AgBaC2 [P4/mmm] by WC → ΔEf 1.48 eV atom⁻¹
VLiF6 [C2/m], [001] axis strained uniaxially by -1.2% by DFT (r2SCAN) → elastic strain energy 0.172 meV/atom, uniaxial stress σ (positive in tension) -0.366 GPa
NaBrF2 [P63/mmc], under 4 GPa by DFT (r2SCAN) → softest optical mode frequency at q = 0 (negative if unstable) -64.28 1/cm, ⟨ε∞⟩ 2.487, directionally averaged long-wavelength refractive index 1.577
BiCdAg [C2/m] by MACE-MPA-0 (machine-learned potential) (remark: doubtful: it relaxed to a cell whose proportions differ from the given one's by over 8%) → softest optical mode frequency at q = 0 (negative if unstable) 27.32 1/cm
ordered AlP0.75As0.25 [P-4m2], +1% (001) biaxial strain by DFT (r2SCAN) → calculated minimum direct band gap 1.768 eV
SrBaKRbI6 [R3] by DFT (PBEsol) → bulk modulus B 13 GPa
YBa2AsO6 [Fm-3m], lattice parameters set to Ba2ScAsO6 values by DFT (r2SCAN) → ⟨dNN⟩ 2.065 Å, mean bond length between the Y site and its 6 nearest neighbours 2.178 Å
ordered Ge0.75Si0.25 [R-3m] by LAK → calculated minimum direct band gap 1.115 eV
TaP [I41md] by DFT (LDA) → volume per atom 15.2 Å³/atom
AlIrMnTa [F-43m] by LAK → electron effective mass 0.29 m₀
SnTiHf2C4 [P3m1] by rSCAN (remark: doubtful: the k-points may have missed a band edge, or a crossing of bands) → calculated Eg 1.32 eV
Ir4YSr [F-43m] by DFT (r2SCAN) (remark: doubtful) → electrical resistivity at 300 K 188.4 μΩ cm